Computed values

r2SCAN predicts that Mo₂Ti₃Hf₂N₇ (R3m) has a density of 9.139 g/cm³, a mean distance to the nearest neighbour of 2.156 Å, a lattice constant a of 3.072 Å, a lattice constant c of 52.71 Å and a mean distance from the Mo site to its 6 nearest neighbours of 2.200 Å. HSE06 gives Ca₂MnBiO₆ (C2/m) ([010] axis strained by -2.4%, remaining dimensions unchanged) a calculated band gap of 0.00 eV.